Calculated properties

rhombohedral barium metatitanate, substitutional Ni on the Ba site / DD-RSH-CAM (remark: the carriers may be the host's own; a charge may not be stable; this method missed its lab check) / lower limit of the stable charge states -2 e
ordered Mg0.125Zn0.875Se in F-43m, substitutional Pt on the Zn site, an ordered alloy, on the 4b site with 4 Se neighbours at a mean 2.47 Å / HSE06 (remark: a charge may not be stable) / lower limit of the stable charge states -2 e